## VC (vanadium(IV) carbide) [#225], F bound to the C vacancy, F next to 6 V and 12 C
RPBE on rescaled r2SCAN geometries results
remark: not checked against measurements; run without spin, though r2SCAN would give the crystal moments
interstitial F–vacancy binding energy without zero-point correction (positive = attractive): 2.25 eV
vacancy trap binding energy for the fluorine interstitial (attraction positive, r2SCAN ZPVE included): 2.25 eV

## NiSi2 [Fm-3m], F trapped at a vacancy of Si, F next to 1 Si and 1 Ni
RPBE on rescaled r2SCAN geometries results
remark: not checked against measurements
interstitial F–vacancy binding energy without zero-point correction (positive = attractive): 1.26 eV
vacancy trap binding energy for the fluorine interstitial (attraction positive, r2SCAN ZPVE included): 1.24 eV

## Ta2C (ditantalum carbide) [#164], F bound to the C vacancy, F next to 6 Ta
r2SCAN+rVV10 on rescaled r2SCAN geometries results
remark: not checked against measurements
interstitial F–vacancy binding energy without zero-point correction (positive = attractive): 1.05 eV
vacancy trap binding energy for the fluorine interstitial (attraction positive, r2SCAN ZPVE included): 1.11 eV

## NbB2 (niobium diboride) [#191], F bound to the Nb vacancy, F next to 1 B, host B displaced off the lattice sites
r2SCAN+rVV10 on rescaled r2SCAN geometries results
remark: not checked against measurements; the real crystal is probably full of vacancies, unlike this ideal one
interstitial F–vacancy binding energy without zero-point correction (positive = attractive): 3.46 eV
vacancy trap binding energy for the fluorine interstitial (attraction positive, r2SCAN ZPVE included): 3.45 eV